Calculated properties

Sr$_{2}$AgAs [R$\bar{3}$m, rhombohedral] (with the lattice vectors of Sr$_{2}$AgP) was studied in PBEsol+D3(BJ) (remark: doubtful: the gap is so narrow that the bands may be crossed or inverted), where its calculated energy band gap equals 0.12 eV.
Within DFT-PBEsol, GaAl$_{3}$N$_{4}$ [Amm2, orthorhombic] (-1.5% biaxial strain parallel to (001)) is found to have a lowest zone-center optical phonon frequency (negative if imaginary) of 162.5 1/cm, a κ$_{l}$,avg (300 K) of 133.4 W m-1 K-1 and an isotopically pure lattice thermal conductivity κ$_{pure}$ at 300 K, averaged over x, y and z of 139.7 W m-1 K-1.
Within TASK, RbScSnBr$_{6}$ [P312, trigonal] is found to have a calculated direct gap E$_{g}$,dir of 3.360 eV.
SbGa$_{2}$NAs$_{2}$ [Imm2, orthorhombic] was studied in DFT-PBEsol, where its density of states within about 0.2 eV of the Fermi energy equals 0.314 states/eV per atom.
Within DFT-r2SCAN, SrMg$_{2}$H$_{6}$ [P$\bar{3}$1m, trigonal] (-0.75% biaxial strain parallel to (11$\bar{2}$0)) (remark: without LO-TO splitting) is found to have a highest optical phonon frequency at Γ of 1359 1/cm.
Within DFT-r2SCAN, 211 MAX phase Ta$_{2}$AlC ((10$\bar{1}$0) plane strained biaxially by +2.4%, remaining dimensions unchanged) is found to have a lowest zone-center optical phonon frequency (negative if imaginary) of 58.86 1/cm.
ZnAg$_{3}$Zr$_{4}$Bi$_{4}$ [I4mm, tetragonal] was studied in PET-OMat-S (machine-learned potential), where its lowest zone-center optical phonon frequency (negative if imaginary) equals 55.06 1/cm.
Ba$_{2}$AlNbO$_{6}$ (barium aluminum niobate) [Fm$\bar{3}$m, cubic] was studied in DFT-PBEsol, where its calculated direct gap E$_{g}$,dir equals 3.090 eV.
Within PET-OMat-S (machine-learned potential), MnSnN$_{2}$ [I$\bar{4}$2d, tetragonal] (with the lattice vectors of ZnSnN$_{2}$) is found to have a lowest zone-center optical phonon frequency (negative if imaginary) of 127.9 1/cm.
Mg$_{2}$PdO$_{4}$ [Cmmm, orthorhombic] was studied in DFT (LDA), where its hole effective mass (harmonic mean over directions) equals 1.802 m0, its VRH shear modulus G equals 78.05 GPa, its polycrystalline Young's modulus (Hill) equals 194.1 GPa, its ν (Hill average) equals 0.243 and its speed of sound (longitudinal, polycrystalline) equals 6.805 km s⁻¹.
Within DFT-r2SCAN, Sc3Se2S2 [C2/m] (+3% biaxial strain in the (001) plane, other dimensions held) (remark: without LO-TO splitting) is found to have a highest optical phonon frequency at Γ of 289 1/cm.
Mg5SSeTe3 [R3m] (+0.8% uniaxial strain along [0001]) was studied in DFT-HSE06, where its calculated energy band gap equals 2.47 eV.
CdHe$_{2}$HfF$_{6}$ [Fm$\bar{3}$m, cubic] was studied in DFT-HSE06 (remark: without LO-TO splitting), where its highest optical phonon frequency at Γ equals 646 1/cm.
Within DD-RSH-CAM, CsRbV$_{2}$N$_{4}$ [F$\bar{4}$3m, cubic] (+1% strain applied along the [110] axis) is found to have a calculated energy band gap of 1.37 eV.
La$_{3}$LuO$_{6}$ [P3m1, trigonal] (uniaxial [0001] strain of +3.6%, laterally clamped) was studied in DFT-r2SCAN, where its strain energy equals 8.727 meV/atom and its uniaxial tensile stress (negative in compression) equals 4.894 GPa.
Within r2SCAN+D4, LaBr$_{2}$ (lanthanum(II) bromide) [R3m, rhombohedral] is found to have a calculated energy band gap of 0.00 eV.
Ba4PbO5 [I4] was studied in DFT-PBEsol, where its mean atomic volume equals 20.1 Å^3/atom.
NbS$_{2}$H [R3m, rhombohedral] was studied in PBEsol+DMFT, where its largest paramagnetic-state d-shell local moment at long times equals 0.000 μ_B and its largest unscreened (instantaneous) d-shell local moment equals 1.644 μ_B.
Within DFT-PBEsol, TiTaCu$_{2}$ [Pmmm, orthorhombic] (with the lattice vectors of TiTaAl$_{2}$) is found to have a density of states within about 0.2 eV of the Fermi energy of 1.103 states/eV per atom and a Fermi velocity averaged over the Fermi surface of 3.648 10⁵ m/s.
Within PET-MAD-S 1.6+D3(BJ) (machine-learned potential), SrBaNBr [R-3m] (remark: without LO-TO splitting) is found to have a highest optical phonon frequency at Γ of 420 1/cm.
MgBi$_{2}$HfO$_{6}$ [R3, rhombohedral] was studied in TPSSh, where its calculated direct gap E$_{g}$,dir equals 4.011 eV.
Within DFT-r2SCAN, RhAl$_{2}$In [I$\bar{4}$m2, tetragonal] is found to have a mass per unit volume of 7.032 g/cm³, a mean nearest-neighbor separation of 2.821 Å, an a of 3.989 Å, a length of lattice vector c of 8.064 Å and an Al-site bond length averaged over the 12 nearest neighbours of 2.831 Å.
Within DFT-r2SCAN, SrSbNO$_{2}$ [Ima2, orthorhombic] is found to have a mean atomic volume of 13.1 Å^3/atom.
Within SOGGA11, In$_{3}$AuO$_{6}$ [P$\bar{1}$, triclinic] is found to have a m$_{e}$* of 0.25 m0.